Calculated properties

α-cristobalite SiO2(101) with 4.9 single silanols per nm², band of the bend of OH bonded to Si (mixed with the Si-O stretch of OH bonded to Si; motion of the slab's own bonds; 4 modes per cell) at the reacting site after the step O-SiMe3* + SiCl4 → O-SiCl3* + SiMe3Cl (earlier: SiMe3(NMe2) binds at O-H and loses NMe2 as HNMe2), 1.6 nm² cell / PBEsol (remark: not checked against measurements; the product may have lower forms; rough, from few k-points) / infrared band strength per cell, summed over the two in-plane axes: 590 km/mol
amorphous oxide of In and Zn in the atomic ratio 5:1, In atom (bonded to 6 O; 2.97 Å from the defect) at an O vacancy (charge +2; the missing O was bonded to 4 In; nearest metals In at 2.0 Å, In at 2.5 Å, In at 2.9 Å, In at 3.0 Å and Zn at 3.2 Å) / r2SCAN (remark: not checked against measurements; a learned potential made the glass; includes a lasting rearrangement of the glass; without the cell's charged background, about 0.2 eV higher per unit of positive charge; with the core hole its sign may differ) / In 1s binding energy shift without final-state effects, relative to the In average in the defect-free film: 0.29 eV / change in the atom's initial-state In 1s binding energy on introducing the defect: -0.19 eV
non-crystalline Al₂O₃ with F, in reconstructed form, one impact of a neutral 15 eV Ar atom, incident along the normal, aimed at a point 0.1 Å from the middle of the widest gap between the top atoms, on a line that passes 0.39 Å from Al 1.4 Å below the top and 1.55 Å from O 0.9 Å below the top, slab at 0 K, at the moment of the greatest force on the projectile / r2SCAN molecular dynamics (remark: one trajectory, not a mean; a learned potential made the glass) / force felt by the impacting particle: 29.3 eV/Å / distance from the impinging particle to its closest aluminum neighbor: 1.63 Å / projectile depth d below the host's uppermost atom (d < 0 above it): -0.10 Å / projectile's kinetic energy: 2.79 eV
hexagonal HfB₂ in P6/mmm, Nb in solid solution, rich limits set by the pure elements or spontaneous vacancies, ignoring other compounds / r2SCAN (remark: not checked against measurements; may not be converged with the cell's size; this route is in doubt) / activation energy for interstitial diffusion at equilibrium under Hf-rich conditions, referenced to the most stable site: 15.35 eV / activation energy for interstitial diffusion at equilibrium under B-rich conditions, referenced to the most stable site: 18.56 eV
the aqueous cleavage of the Sn-O bond of SnF3-OSn(OH)3 (a cluster model of SnO2) by HF with H3O⁺, 3 further explicit waters, etchant at 1 mol/L, its parts already together, a path on which the metal first binds the new group / ωB97M-V/SMD//B3LYP-D4 (remark: this method missed its lab check; includes the metal's uptake of water; the metal may hold too few waters; forms with a further bridge, which can be much lower, were left out) / G(reactant complex) − G(separated reactants) at 25 °C: -171.2 kJ/mol / relative Gibbs energy of TS1 (Sn-F bond forming and H transfer, 25 °C, separated reactants taken as zero): -118.5 kJ/mol / free energy at 25 °C of the intermediate with the bond unbroken and a new non-aqua ligand on the metal centre, relative to the isolated reactants: -198.7 kJ/mol / G(TS2) − G(separated reactants) for the Sn–O bond-breaking step at 25 °C: -138.4 kJ/mol
bare, unpassivated (110) In₀.₅Ga₀.₅As, F atom (bonded to Ga of the surface) of reacted ClF3 (split into Cl (on As and In), F (on Ga), F (on In) and F (on Ga and In)), coverage 0.69 per nm² / HSE06 ΔSCF on r2SCAN+rVV10 geometries (remark: its lab check passed, but had no case like this; the alloy is an ordered stand-in; other products may be lower) / F 1s core-level binding energy (CLBE, from the surface's pre-adsorption vacuum level, aligned to one measured peak): 688.32 eV
gaseous MeCp, name: methylcyclopentadienyl radical / binary-encounter-Bethe (BEB) theory on G0W0 levels//ωB97X-D3(BJ) (remark: not checked against measurements) / total ionization cross section at an incident electron energy of 70 eV: 15.1 Å² / total ionization cross section at an incident electron energy of 100 eV: 14.5 Å² / total ionization cross section at an incident electron energy of 200 eV: 11.4 Å² / total ionization cross section at an incident electron energy of 500 eV: 6.62 Å² / total ionization cross section at an incident electron energy of 1000 eV: 3.99 Å²
β-Ga₂O₃ in C2/m, O-site Br, threefold (two octahedral Ga neighbors) O site, charge +1, no free-carrier scattering, 1e20 defects/cm³ / HSE06 (partly with r2SCAN force constants) + T-matrix and Boltzmann transport (remark: the same calculation in r2SCAN missed its lab check on dopants that give free carriers; the longest shear waves are probably too slow) / average mass-only phonon-defect scattering rate at 1 THz: 0.069 ns⁻¹
the reaction Rh(MeCp)(chd)* → Rh(chd)* + (MeCp)* on Rh(111) precovered with 5.7 NH per nm², 1.57 nm² cell, chd: 1,3-cyclohexadiene / RPBE//rev-vdW-DF2 (remark: the barrier may be far too high, as the path may not begin at the reactant's lowest pose; DFT didn't follow the whole path; the reactant is unbound in this method, so this means little) / activation energy from the adsorbed reactant: 2.55 eV
clean Cu(110), reaction N2H4 → NHNH2* + H* (dissociative adsorption), 1.08 nm² cell / r2SCAN+rVV10 (remark: not checked against measurements) / ΔE_ads before reaction (negative if bound): -1.50 eV / reaction energy from separated reactants to product: -1.02 eV / reaction energy relative to the separated reactants, product at the best site found: -1.29 eV
Si2H6 adsorbed on Si-terminated C54-TiSi2(111) precovered with 3.9 (Cp) per nm², 1.82 nm² cell / optB88-vdW//rev-vdW-DF2 (remark: the same calculation in rev-vdW-DF2 missed its lab check on clean surfaces; an adsorbed state may be short-lived; the layer has a lower arrangement that the search missed; the clean surface's cell may differ in width; it binds differently on the clean surface) / shift in adsorption energy vs. the clean surface (positive if weaker): 0.05 eV
O dangling bond (backed by three Hf) with Cl in place of the O near the interface of amorphous HfO2 on monolayer WS2, 1.9 Å into the amorphous HfO2 from interface 1 / HSE06+D3(BJ) (remark: one site in one model; not checked against measurements) / passivation reaction energy (negative if exothermic) exchanging atoms with Cl2 molecules and O2 molecules (Fermi level at mid-gap of monolayer WS2): -0.31 eV